Computed values

Task: estimate the r²SCAN+rVV10 result for the ligand transfer O* + NbCl5 → O-NbCl4* + Cl*, which hands Cl to a top In atom (originally bonded to 5 O) on bare bixbyite-type In$_{2}$O$_{3}$(111) (1.78 nm^2 surface supercell) (remark: other bonds change too).
Answer: zero-point energy contribution to the activation energy from the adsorbed state 0.01 eV and change in zero-point energy from the separated reactants to the transition state 0.03 eV

Task: estimate the harmonic transition-state theory on r²SCAN+rVV10//rev-vdW-DF2 result for surface decomposition of CH$_{3}$C(CH$_{3}$)N* to CH$_{3}$CCH$_{3}$* + N* on the Al termination of Ni$_{2}$Al$_{3}$(10$\bar{1}$1) (remark: the same calculation in rev-vdW-DF2 missed its lab check on barriers).
Answer: base-10 logarithm of the forward reaction rate constant in s⁻¹ at 200 °C 6.6, base-10 logarithm of the forward reaction rate constant in s⁻¹ at 300 °C 7.9, base-10 logarithm of the forward reaction rate constant in s⁻¹ at 400 °C 8.9 and log10 of the site-normalized backward rate constant in s⁻¹ at unit coverages, 300 °C -0.7

Task: estimate the DFT (r2SCAN) result for Hf on Y's site next to N on O's site in cubic Y2O3 in Ia-3 (charge 0, on the Y site with 6 O at 2.25 to 2.33 Å, atom: O with 1 Hf at 2.12 Å and 3 Y at 2.33 to 2.38 Å, 2.1 Å from the defect).
Answer: ground-state Bader charge of O -1.44 e and change in O Bader charge relative to the perfect crystal 0.03 e

Q: What does PBEsol ΔSCF on HSE06 geometries give for an O atom (bonded to 3 Si at 1.77 to 1.89 Å; 2.3 Å from the defect's centre; 1.9 Å into the amorphous SiO2 from the Si0.75Ge0.25/SiO2 interface at the channel's upper face) at a Si dangling bond (backed by one Ge, one O and one Si) with added S (charge +1; at the Si0.75Ge0.25/SiO2 interface at the channel's upper face) in a stack of HfO$_{2}$/SiO$_{2}$ gate stack on Si$_{0.75}$Ge$_{0.25}$(001) biaxially strained to Si (remark: atoms' shifts narrowly missed their lab check; one small model of the interface; the alloy is an ordered stand-in; the defect has rebonded away from its first site)?
A: The defect-induced shift in the O 1s binding energy of the same atom is 1.47 eV, the initial-state part of the defect-induced O 1s BE shift (same atom, with vs. without the defect) is 2.33 eV and the final-state term of ΔE$_{B}$(O 1s) relative to the same atom in the defect-free model is -0.86 eV.

Q: What does DFT (r2SCAN) give for the S$_{i}$ defect in cubic nickel silicide Ni$_{3}$Si in Pm$\bar{3}$m, cubic (ground-state configuration, S adjacent to 6 Ni and 2 Si)?
A: The minimum S-Ni distance is 1.99 Å, the minimum S-Si distance is 2.29 Å and the separation of the sulfur atom from the closest ideal S-neighboring nickel lattice site is 1.32 Å.

Task: estimate the DFT (LDA) result for beryllium and silicon co-doped zinc blende AlN, 16.7 at.% Be and 16.7 at.% Si on the cation sublattice (no applied stress, one SQS realization with cell contents Al$_{32}$Be$_{8}$Si$_{8}$N$_{48}$) (remark: the same calculation in HSE06 missed its lab check).
Answer: calculated E$_{gap}$ (counting any defect levels) 2.70 eV

Task: estimate the DFT (r2SCAN) result for V_O with added S near the a-La$_{2}$O$_{3}$/a-SiO$_{2}$ interface (d$_{int}$ = 0.5 Å (in a-La$_{2}$O$_{3}$, from interface #1)) (remark: one site in one model; the glass itself may hold the carrier; includes a wider rearrangement of the stack; its depth differs with its charge; the same calculation in HSE06 missed its lab check).
Answer: (0/-2) charge transition level above the VBM of amorphous La$_{2}$O$_{3}$ 3.35 eV

Q: What does a mean-field microkinetic model on rev-vdW-DF2 (worse than guessing on published processes) give for thermal (plasma-free) ALD of Ir on Ir(111), Ir(CH$_{2}$CHCH$_{2}$)$_{3}$ + N$_{2}$H$_{4}$ chemistry (doses: 10 Pa for 2 s then 100 Pa for 10 s, with 5 s purges) (remark: this model missed its lab check; the precursor already loosens a ligand as it lands; the model has no sink for the precursor's carbon, so any that stays limits growth; no growth of Ir, with solid C favoured; that may be false, as this functional puts deposition too far uphill)?
A: The net per-cycle Ir growth at 100 °C is 0.031 atoms/nm².